Computed values

HSE06 (partly with r2SCAN force constants) + T-matrix run on zinc-blende aluminum antimonide, substitutional H impurity at the Sb site (HSb), charge -2, H relaxed off the site, like an interstitial beside a vacancy (remark: not checked against measurements; the defect's scattering is probably a little low; a weak resonance can come from the cell's size; from a small supercell, whose images affect the defect strongly; rough, as an atom is too loosely held to be harmonic) finished: resonant frequency of phonon–defect scattering = 0.70 THz
DFT (r2SCAN) run on one N atom replacing one O atom in amorphous In-Ga-Zn oxide (In:Ga:Zn atomic ratio 10:1:1), at an O site originally bonded to In at 2.09 Å, In at 2.15 Å, In at 2.18 Å, Fermi level at the conduction band minimum, against ½N2 and ½O2 (remark: a learned potential made the glass; not checked against measurements, and a related check on crystals missed; a single hole may be bound too weakly; one site in one model) finished: energy required to form the defect in charge state 0 = 4.52 eV
PBEsol ΔSCF on r2SCAN+rVV10 geometries run on adsorbate-free Co(0001), surface Co atom (bonded to 9 Co, and to O of the adsorbate; 0.1 Å above the adsorbate-free surface's top heavy atom; one of 2 alike) beside intact adsorbed acetic acid, coverage 1.19 per nm² (remark: its calibration, in a metal, may not carry over; about the mean of a spin-split line) finished: Co 2p3/2 core-level binding energy relative to EF (calibrated against one experimental peak) = 778.11 eV
PBE0-D3(BJ) run on the gas-phase reaction [Zn(OEt)2]2 → 2 Zn(OEt)2 (remark: not checked against measurements) finished: ΔH_diss(298 K) = 165.0 kJ mol⁻¹, ΔrS(298 K, 1 bar) = 191 J/(mol K)
RPBE on r2SCAN+rVV10 geometries run on one Zn atom on free-standing monolayer 1H-MoS2 with a 21.8° tilt boundary of pentagons and heptagons, with Mo-Mo bonds (remark: not checked against measurements; leaving the opening costs more) finished: activation energy for penetration of the sheet from the site where it lands = 0.99 eV
hybrid DFT (HSE06) run on carbon [Fd-3m], H–vacancy complex (H(i)–Va(C)), charge 0, spin 3/2, about C3v symmetry, nucleus: C with 4 C at 1.49 to 1.55 Å, 1.49 Å from the atom with the most spin, mean of 6 alike (remark: a state with opposed spins is lower; not HSE06's ground state) finished: smallest-magnitude principal value of the ¹³C hyperfine tensor = -5.56 MHz, ¹³C hyperfine principal value A2 (intermediate in magnitude) = -7.70 MHz, ¹³C hyperfine principal value Azz (largest in magnitude) = -8.20 MHz, core-polarization contribution to the ¹³C isotropic hyperfine coupling constant = 0.62 MHz
HSE06-D3(BJ)//r2SCAN+rVV10 run on bare α-quartz SiO2(0001), closed by siloxane bridges, reaction SiMe3(NMe2) → SiMe3* + NMe2* (dissociative adsorption), 1.44 nm² cell (remark: not checked against measurements; may be largely strain) finished: reaction energy ΔE, separated reactants → product = 2.82 eV
LAK on r2SCAN geometries run on a-InGaZnO4 (cooling rate 3 K/ps), O atom (bonded to 2 Ga and 2 Zn; 3.10 Å from the defect) at an O vacancy holding two H (charge +2; as one H on metal and a hydroxyl; the missing O was bonded to 1 In, 1 Ga and 1 Zn; nearest metals In at 2.0 Å, Ga at 2.0 Å, Zn at 2.5 Å, Zn at 2.9 Å and Ga at 2.9 Å) (remark: such values missed their lab check; a learned potential made the glass) finished: NQCC C_Q for ¹⁷O = 3.00 MHz